With LDA, we obtain for the (001) surface of WRh4Pt4 [I4/mmm] (7.8 Å film) a density of states within about 0.2 eV of the Fermi energy of 1.147 states/eV per atom.